DFT results

compound & symmetry & system & method & remark & result \\
\hline
Sn$_{3}$Ge$_{5}$S$_{3}$Te$_{5}$ & #6 & Sb$_{\mathrm{Te}}$ (site 2 of 5), 20% Sb doping & HSE06 hybrid DFT & - & calculated highest occupied to lowest unoccupied eigenvalue gap 0.000 eV \\
BaMg$_{4}$In$_{8}$ & #12 & neutral Mg$_{\mathrm{i}}$, vs. pure elements, 26 atoms/cell & r²SCAN+SOC & doubtful: it includes the strain energy of another functional's geometry & formation energy E$_{f}$ 0.89 eV \\